HSEsol run on α-Sn (space group Fd-3m), Fe substituting for Sn, 6.25% Fe (remark: doubtful) finished: spin polarisation near the Fermi level = 11.76 %
rMGGAC run on β-H2CoO2, ultrathin sheet, 3 layers finished: spin polarisation near the Fermi level = -100 %, largest spin moment on one atom = 2.760 μB
r²SCAN+D3(BJ) run on trigonal RuLi2Br6 (space group P-31m), ultrathin sheet, 2 layers finished: spin polarisation near the Fermi level = -100 %, largest spin moment on one atom = 1.450 μB
v2-sregTM run on cubic CrNaF6 (space group Fm-3m) finished: spin polarisation near the Fermi level = 100 %, largest spin moment on one atom = 1.018 μB
HSE06 hybrid DFT run on D022 Al3V (space group I4/mmm), Co_Al (site 2 of 2), 1 in 27 finished: spin polarisation near the Fermi level = -69.24 %, net spin moment of the cell = 4.434 μB, largest spin moment on one atom = 1.722 μB
r2SCAN meta-GGA run on Fe3Ir (space group Pmmn), (100) surface, 6.0 Å film finished: spin polarisation near the Fermi level = -51.19 %, largest spin moment on one atom = 3.197 μB
r2SCAN meta-GGA run on rhombohedral VMgF6 (space group R-3), S_F, 1 in 24 finished: spin polarisation near the Fermi level = 99.25 %, net spin moment of the cell = 3 μB, largest spin moment on one atom = 0.844 μB
r2SCAN meta-GGA run on tetragonal Co4FeCuSe8 (space group I-4m2), neutral V_Se (next to 3 Co and 1 Cu), 28-atom cell (remark: not the ground state; doubtful) finished: spin polarisation near the Fermi level = 0.91 %, net spin moment of the cell = 9.038 μB
vdW-DF-C09 run on Cs2KVCl6 (space group Fm-3m), Hf substituting for V, 1 in 4 finished: spin polarisation near the Fermi level = 99.99 %, net spin moment of the cell = 7 μB, largest spin moment on one atom = 2.231 μB
r²SCAN+rVV10 run on trigonal Cu2RuBa3O9 (space group P-3m1), neutral V_O (next to 1 Cu and 1 Ru), 30-atom cell (remark: doubtful: the cells may be in different spin or electronic states, so their differences needn't come from the stated change) finished: spin polarisation near the Fermi level = 59.03 %, net spin moment of the cell = 5.043 μB
DFT (PBEsol) run on tetragonal AlCo8(001) (space group I4/mmm), 3.5 Å film (remark: doubtful) finished: spin polarisation near the Fermi level = -72.82 %
DFT (PBEsol) run on cubic RuTiSr2O6 (space group Fm-3m) finished: spin polarisation near the Fermi level = -47.16 %, largest spin moment on one atom = 1.143 μB